Simulation summary

With HISS+SOC, we obtain for the BiAs₃Se₆(010) surface (#11) (7.7 Å thin film) an E_vac − E_VBM of 5.91 eV.
With r²SCAN, we obtain for the ScTaN₂(112̄0) surface (#194) (6.1 Å thin film) an E_vac − E_VBM of 3.51 eV.
Calculations on a 2D sheet of Sn₂ZnO₃ (#31) (2L) with LDA yield an E_vac − E_VBM of 5.19 eV.
Calculations on the CaAuAs(112̄0) surface (#186) (4.4 Å thin film) with HSE06 yield an E_vac − E_VBM of 4.35 eV.
With HISS, we obtain for the Li₃SbNi₂O₆(010) surface (#12) (4.5 Å thin film) an E_vac − E_VBM of 6.64 eV.
With AM05, we obtain for the Ba₂SrS₃(101̄0) surface (#164) (3.8 Å thin film) an E_vac − E_VBM of 2.93 eV.
Calculations on the CsAsH(010) surface (#12) (14.1 Å thin film) with r²SCAN yield an E_vac − E_VBM of 2.55 eV.
Calculations on the Cs₂NiBr₅(100) surface (#107) (15.0 Å thin film) with GGA-PBEsol yield an E_vac − E_VBM of 5.79 eV.
With r2SCAN+rVV10, we obtain for a sheet of YHBrI (P63mc) (3 layers) (remark: doubtful) an E_vac − E_VBM of 5.99 eV.
With HSE06, we obtain for the NbW₂AlN₄(112̄0) surface (#156) (6.0 Å thin film) an E_vac − E_VBM of 3.79 eV.
With HSE12s, we obtain for the RbNa₂SbO₄(100) surface (#121) (14.9 Å thin film) an E_vac − E_VBM of 7.62 eV.
Calculations on the LiBaGaP₂(001) surface (#12) (8.3 Å thin film) with HSE06 yield an E_vac − E_VBM of 3.41 eV.
Calculations on a sheet of CaI2 (R-3m) (2 layers) with HSEsol yield an E_vac − E_VBM of 7.44 eV.
Calculations on the tetragonal hafnium dioxide(101) surface (11.7 Å thin film) with LDA yield an E_vac − E_VBM of 7.03 eV.
Calculations on a 2D sheet of Bi₂In₂Sb₂Te₉ (#12) (2L) with LDA yield an E_vac − E_VBM of 5.28 eV.
Calculations on the FeSeS(001) surface (#198) (5.5 Å thin film) with TASK yield an E_vac − E_VBM of 4.84 eV.